r²SCAN+U run on Cu3Ga2AlO6 (P63/mcm) (remark: with a line 99% as strong at 643 cm⁻¹) finished: ν (strongest IR line) = 482 cm^-1
r²SCAN+U run on CuCo2O4 (No. 141) (remark: with a line 82% as strong at 579 cm⁻¹) finished: ν (strongest IR line) = 654 cm^-1